Computed values

Formula; Case; Theory; Remark; Effective formation energy, measured from the perfectly stoichiometric bulk crystal at 300 °C [eV]
the Al vacancy on Al-terminated Cmmm Al2Ti(110); ideal cut, lowest-energy termination, with the a axis shorter than b; GGA-PBEsol; "not checked against measurements; this ideal face wouldn't be stable in equilibrium"; 0.21